DFT results

## Sc3Ir2Cu in Cmmm
PET-OMat-S (machine-learned potential) results
compression modulus: 130 GPa

## ordered Cd0.25Hg0.75Se0.75S0.25 in R3m, no. 160
Stillinger-Weber (force field) results
speed of sound (shear waves, polycrystal): 1.753 km/s
Debye temperature from elastic constants: 194.1 K

## Cs2CuAuI6(1 0 0) in I4/mmm, no. 139, 16.1 Å film
PET-OMat-S+D3(BJ) (machine-learned potential) results
surface energy: 0.2 J/m^2

## Au3Ag7(1 0 0) in C2/m, no. 12, 7.9 Å film
GGA-PBEsol results
surface energy: 1.2 J/m^2

## LaSc2Rh9(1 0 0) in C2/m, no. 12, 8.4 Å film
WC results
density of states N(E) averaged over approximately EF ± 0.2 eV: 1.041 states/eV per atom

## HfCuZn in P-62m, (10-10) surface, 5.8 Å film
HSE12 results
computed band-gap energy: 0.0 eV

## KTi2F7 in Cmmm, no. 65
r²SCAN results
a-axis length: 6.411 Å
cell length b: 10.23 Å
lattice parameter c: 3.981 Å

## VZn2Ga in P4/mmm, no. 123, neutral vacancy on the Ga sublattice (v_Ga), 32-atom cell
r²SCAN results
density of states N(E) averaged over approximately EF ± 0.4 eV: 0.406 states/eV per atom

## GaAl5As3Sb3 in Pm, no. 6, neutral vacancy on the Sb sublattice (VSb) (site 3 of 3), 24-atom cell, from the pure elements
PET-OMat-S (machine-learned potential) results
formation energy: 3.1 eV

## AgCu2I4 in I-4, no. 82, Br replacing I (BrI), 1 in 20
GGA-PBEsol results
substitution energy: -0.1 eV

## YZr4N4(0 0 1) in I4/m, no. 87, 4.5 Å film
HSE results
WF: 2.2 eV

## chalcopyrite copper aluminium diselenide, C replacing Se (CSe), 3.12% C
r²SCAN results
computed gap between the highest occupied and lowest unoccupied levels: 0.000 eV